compound	symmetry	case	method	result
SrCaZn₂F₈	I4̄	(101) slab, top layer SrF, then F, from the bulk band edges	r2SCAN	electron affinity χ 1.08 eV
beta-GeS2	P21/c	As on Ge's site, site 4e at 0.34 0.5 0.7	r2SCAN+rVV10 with HSE06 band edges	(+1/0) thermodynamic transition level above the valence band edge 1.62 eV; (+1/0) thermodynamic transition level below the conduction band edge 1.85 eV; (0/-1) thermodynamic transition level above the valence band edge 2.16 eV; (0/-1) thermodynamic transition level below the conduction band edge 1.31 eV
CdSnAsP	I212121	As on P's site, in the growth that favours it most	r2SCAN+rVV10 with HSE06 band edges	formation energy with the Fermi level at midgap -0.02 eV
Ba₂EuTaO₆	R3̄	(011̄2) slab, top layer 2 O, then EuTa and, on the other side, top layer O, then 2 Ba	r2SCAN	average surface formation energy 1.02 J/m²; mean direction-averaged surface stress (tensile positive) 1.2 N/m